{"compound": "NiIr3Fe4", "space_group": "#139", "method": "SevenNet-l3i5 (machine-learned potential)", "remark": "not the ground state; doubtful: it relaxed to a cell whose proportions differ from the given one's by over 8%; without LO-TO splitting", "highest zone-center phonon frequency [cm-1]": 261}
{"compound": "indium monobromide", "space_group": "#63", "system": "under biaxial strain of -3% in the (010) plane", "method": "DFT-LDA", "remark": "without LO-TO splitting", "highest zone-center phonon frequency [cm-1]": 102}
{"compound": "Pd5IrSi3", "space_group": "#119", "method": "HSE", "remark": "without LO-TO splitting", "highest zone-center phonon frequency [cm-1]": 400}
{"compound": "SnGeS2Se2", "space_group": "Cm", "method": "PET-MAD-S 1.6+D3(BJ) (machine-learned potential)", "remark": "without LO-TO splitting", "highest zone-center phonon frequency [cm-1]": 343}
{"compound": "FePt5", "space_group": "C2/m", "method": "PET-OMat-S (machine-learned potential)", "remark": "without LO-TO splitting", "highest zone-center phonon frequency [cm-1]": 204}
{"compound": "In5Ga2As7", "space_group": "R3m", "method": "MACE-MPA-0 (machine-learned potential)", "remark": "without LO-TO splitting", "highest zone-center phonon frequency [cm-1]": 236}
{"compound": "NiAl3", "space_group": "Pmmm", "system": "+1.6% biaxial strain in the (001) plane, other dimensions held", "method": "GGA-PBEsol", "remark": "without LO-TO splitting", "highest zone-center phonon frequency [cm-1]": 368}
{"compound": "Al3GaIn3As7", "space_group": "#160", "method": "PET-OMAD-S+D3(BJ) (machine-learned potential)", "remark": "without LO-TO splitting", "highest zone-center phonon frequency [cm-1]": 372}
{"compound": "AlNiRhMn", "space_group": "#47", "method": "GGA-PBEsol", "remark": "without LO-TO splitting", "highest zone-center phonon frequency [cm-1]": 356}
{"compound": "BiCuAg", "space_group": "#139", "method": "DFT-LDA", "remark": "without LO-TO splitting", "highest zone-center phonon frequency [cm-1]": 193}
{"compound": "FeLu3O6", "space_group": "#36", "method": "PET-OMat-S (machine-learned potential)", "remark": "without LO-TO splitting", "highest zone-center phonon frequency [cm-1]": 654}
{"compound": "Sn4AgAuNi2", "space_group": "#10", "method": "HSE", "remark": "without LO-TO splitting", "highest zone-center phonon frequency [cm-1]": 224}
{"compound": "Fe4W", "space_group": "#87", "method": "PET-OMat-S (machine-learned potential)", "remark": "without LO-TO splitting", "highest zone-center phonon frequency [cm-1]": 252}
{"compound": "CoZn2Nb", "space_group": "#123", "method": "SevenNet-0 (machine-learned potential)", "remark": "without LO-TO splitting", "highest zone-center phonon frequency [cm-1]": 214}
{"compound": "Mn3CuSr2P4", "space_group": "#115", "method": "PET-OMat-S (machine-learned potential)", "remark": "without LO-TO splitting", "highest zone-center phonon frequency [cm-1]": 333}
{"compound": "Ca2RuRhO6", "space_group": "C2/m", "method": "PET-OMat-S (machine-learned potential)", "remark": "without LO-TO splitting", "highest zone-center phonon frequency [cm-1]": 627}